Computed values

According to r²SCAN, tetragonal Ba$_3$Ru$_2$O$_7$ (I4/mmm) has an average volume per atom of 14.4 A^3/atom.
According to HSE, monoclinic Li$_2$Ni(CO$_3$)$_2$ (P2$_1$/c) has a theoretical direct gap E$_g$^dir of 6.02 eV.
According to r²SCAN, the (010) face of orthorhombic Ca$_2$Nb$_2$O$_7$ (Cmcm) has a valence band maximum below the vacuum level of 5.93 eV.
According to r²SCAN, PrMn2Si2B (P4/mmm) (remark: 4f moments left out) has a largest site-resolved magnetic moment of 2.63 μ_B, a μ$_{0M}$ of 0.67 T, an abs((N_↑ − N_↓)/(N_↑ + N_↓)) at E$_F$ of 15 % and an energetic preference for ferromagnetism over the lowest-lying alternative ordering of 5 meV per magnetic atom.